First-principles data

amorphous HfO2 with 6.7 OH per nm², C atom (in C12H33HfN4; bonded to 2 H, N and C; C-N 1.48 Å, C-C 1.51 Å) of reacted Hf(NEtMe)4 (turned into C12H33HfN4 (with H from the slab, on O)), coverage 0.42 per nm² by PBEsol ΔSCF on r2SCAN+rVV10 geometries (remark: its lab check passed, but had no case like this; one small patch, and a learned potential made the glass; other products may be lower) => binding energy E<sub>b</sub> of the carbon 1s level with respect to the vacuum level of the surface without adsorbates (calibrated to one measured line) 290.38 eV
bare (0001)-oriented β-Si<sub>3</sub>N<sub>4</sub> surface, C atom (in C5H16NSi2; bonded to 3 H and Si; one of 5 alike) of reacted SiMe3(NHSiMe3) (split into C5H16NSi2 (on N and Si) and CH3 (on Si)), surface concentration Γ = 0.67 nm⁻² by r2SCAN ΔSCF on r2SCAN+rVV10 geometries (remark: its lab check passed, but had no case like this; the surface is metastable, as it has a lower form; other products may be lower) => binding energy E<sub>b</sub> of the carbon 1s level with respect to the vacuum level of the surface without adsorbates (calibrated to one measured line) 289.94 eV
adsorbate-free Ta (110) facet, C atom (in C5O5W; bonded to O and W; one of 2 alike) of reacted W(CO)6 (split into C5O5W (on Ta) and CO (on Ta)), surface concentration Γ = 0.81 nm⁻² by PBEsol ΔSCF on r2SCAN+rVV10 geometries (remark: its lab check passed, but had no case like this; other products may be lower) => C 1s BE (vs. E<sub>F</sub>, one-point calibration to experiment) 285.74 eV
ZnO(0001) (wurtzite, hydroxylated, 5.6 bridging OH/nm²), C atom (bonded to 3 H and N; one of 2 alike) of intact adsorbed HNMe2, surface concentration Γ = 0.92 nm⁻² by HSE06 ΔSCF on r2SCAN+rVV10 geometries (remark: the slab has an unscreened polarization field; the slab's own field lowers the top's lines by roughly 0.2 eV against the substrate's; a bond of the surface opens) => binding energy E<sub>b</sub> of the carbon 1s level with respect to the vacuum level of the surface without adsorbates (calibrated to one measured line) 289.86 eV